We ran r2SCAN on r2SCAN+rVV10 geometries on a surface Ir atom (bonded to O and 9 Ir, and to C and Co of the adsorbate; 1.2 Å below the adsorbate-free surface's top heavy atom) beside intact adsorbed Co(CO)3(NO) on Ir(111) with a quarter monolayer of O adsorbed at fcc hollows in a (2×2) pattern (areal coverage of 0.98 per square nanometer) (remark: partly dissociated, with a bond stretched by over 18%; at best metastable, as a reacted form is lower) and found that its Ir Bader charge (ground state) is 0.20 e and its final-state Bader charge of Ir, including the core-hole charge is 0.04 e.